Calculated properties

According to r²SCAN+rVV10, a surface N atom (bonded to H and Si, and to Si of the adsorbate; 1.1 Å below the adsorbate-free surface's top heavy atom) beside intact adsorbed SiCl4 on amorphous Si3N4 with areal densities of 4.3 × 10¹⁴ NH2/cm² and 4.3 × 10¹⁴ NH/cm² (coverage 0.86 × 10¹⁴ cm⁻²) (remark: one small patch, and a learned potential made the glass; the surface is metastable, as it has a lower form; a bond of the surface opens) has a bond length N-H of 1.01 Å, a bond length N-Si of 1.72 Å and a bond length N-Si (to the adsorbate) of 1.72 Å.